Computed values

Sr2Pd2Ag3 in C2/m, #12
functional: r2SCAN meta-GGA
width of hyperbolic range: 0.00 eV
mean interband ε2 from 800 to 2500 nm: 28

Mg4Cu2Zn3 in C2/m, #12
functional: r2SCAN meta-GGA
width of hyperbolic range: 0.00 eV
mean interband ε2 from 800 to 2500 nm: 40